{"formula": "substitutional N at the O site in amorphous InGaZnO4 quenched at 270 K/ps", "case": "at an O site originally bonded to Ga at 1.84 Å, Zn at 2.05 Å, In at 2.14 Å, Zn at 2.18 Å", "xc": "HISS", "remark": "a learned potential made the glass; not checked against measurements, and a related check on crystals missed; one site in one model", "(1+/1-) CTL below the CBM [eV]": 1.71, "(1+/1-) CTL above the VBM [eV]": 1.54}
{"formula": "gas-phase reaction MoCl5(NHMe) → MoCl5 + NHMe", "xc": "PBE0-D3(BJ)", "Mo-N bond length to the leaving ligand in the reactant [Å]": 1.932, "summed Wiberg-Mayer bond order to the departing ligand": 1.15, "relaxed force constant (1/compliance constant) of the scissile bond [N/m]": 299, "q_Bader(leaving ligand) in the reactant [e]": -0.11, "electronic dissociation energy to unrelaxed fragments [kJ mol⁻¹]": 242}
{"formula": "B at the Σ7 (321)[-111] symmetric tilt grain boundary in bcc Mo", "case": "one solute atom per 0.93 nm²", "xc": "DFT (r2SCAN)", "remark": "only its sign was checked against measurements", "free-surface minus interface segregation energy per solute atom (Rice-Wang, negative = embrittling), with the most stable site on either fracture surface [eV]": 0.60, "change in work of separation per unit area (solute at its most stable site on either fracture surface) [J m-2]": 0.10}
{"formula": "non-crystalline In–Ga–Zn oxide with [In]:[Ga]:[Zn] = 4:1:1", "case": "In atom (bonded to 5 O; 3.68 Å from the defect) at an O vacancy holding one H (charge -1; as H on metal; the missing O was bonded to 3 In and 1 Ga; nearest metals In at 2.2 Å, In at 2.2 Å, Ga at 2.6 Å, In at 2.9 Å and In at 3.0 Å)", "xc": "DFT (r2SCAN)", "remark": "such values missed their lab check, which had only other elements; a learned potential made the glass; metals trap two of the electrons, and in HSE06 such forms are almost never as stable as charge +1; includes a lasting rearrangement of the glass", "¹¹⁵In quadrupolar coupling constant C_Q [MHz]": 285, "asymmetry parameter η of the electric field gradient tensor": 0.78}